Computed values

Q: What does r2SCAN give for W3MoSe8 [Imm2]?
A: The harmonic mean of the directional hole effective masses is 0.878 m_0.

Task: estimate the PBE result for Sr2MgWO6 [I4/m] (-0.5% uniaxial strain along [001]) (remark: doubtful).
Answer: harmonic mean of the directional hole effective masses 1.861 m_0

Task: estimate the PBEsol result for O-form P₂O₅ (remark: doubtful).
Answer: harmonic mean of the directional hole effective masses 5.635 m_0

Q: What does r2SCAN+SOC give for BaSrHfSnO₆ [No. 47] (uniaxial strain ε = +0.8% along [010]) (remark: doubtful)?
A: The harmonic mean of the directional hole effective masses is 1.216 m_0.

Q: What does PBE give for Sc₂Y₃AlN₆ [No. 10] (remark: doubtful: the gap is so narrow that the bands may be inverted)?
A: The harmonic mean of the directional hole effective masses is 0.378 m_0.

Task: estimate the PBE result for Sc₂ZrHfO₇ [No. 36].
Answer: harmonic mean of the directional hole effective masses 1.536 m_0

Q: What does RPBE give for a 2D sheet of Cd₃ZnBr₈?
A: The harmonic mean of the directional hole effective masses is 0.896 m_0.

Q: What does RPBE give for ScInCS [No. 156] (remark: doubtful)?
A: The harmonic mean of the directional hole effective masses is 0.371 m_0.

Task: estimate the optB88-vdW result for CsAu2I3 [Cmcm].
Answer: harmonic mean of the directional hole effective masses 1.354 m_0

Q: What does PBEsol give for SnGe₃Si₂N₈ [No. 5] (remark: doubtful)?
A: The harmonic mean of the directional hole effective masses is 1.354 m_0.

Q: What does vdW-DF-cx give for MgPbO₂ [No. 99] (remark: doubtful: it relaxed to a cell whose proportions differ from the given one's by over 8%)?
A: The harmonic mean of the directional hole effective masses is 0.801 m_0, the Voigt–Reuss–Hill shear modulus is 19.16 GPa, the Young's modulus (Voigt–Reuss–Hill average) is 49.68 GPa, the single-crystal elastic constant C11 is 118.2 GPa and the single-crystal elastic constant C12 is 108.0 GPa.

Q: What does TPSS give for YNbO4 [P21]?
A: The harmonic mean of the directional hole effective masses is 1.908 m_0.